Calculations on ThCCl (space group C2/m, monoclinic) with HSE06+D3 yield a calculated energy gap of 0.0 eV.